DFT results

DFT-r2SCAN predicts that an extra O atom in amorphous Hf41Si11N48 (mean over cells) (remark: not checked against measurements; an unconverged hop may be higher; the glass itself settled at a saddle, which makes this unsure; a learned potential made the glass) has a zero-point correction to the activation energy of permeation (from triplet O2 gas) of 0.01 eV.